PBEsol ΔSCF on r²SCAN+rVV10 geometries predicts that a C atom (bonded to 3 H and C; 2.8 Å above the adsorbate-free surface's top heavy atom; one of 2 alike) of intact adsorbed tBuCOOH on bare TiN(100) (coverage 0.86 per nm²) (remark: its lab check passed, but had no case like this; at best metastable, as a reacted form is lower; the hole is probably overscreened in this small cell) has a BE(C 1s) relative to the Fermi edge with single-line experimental calibration of 285.71 eV. DFT (PBEsol) predicts that randomly placed interstitial O atoms in Pd2Si (P-62m) (3.2 per 100 lattice sites) (remark: part may come from the host's own distortion; many defects may have changed form on relaxing; a cell changed shape, which a film might not allow) has a root-mean-square displacement of atoms from their ideal lattice positions of 0.22 Å, a largest principal strain against the perfect crystal at equal volume (in any cell, uncertain by up to 2 points) of 3.0 %, an average interstitial–Si coordination number of 2 and an average interstitial–Pd coordination number of 0.1.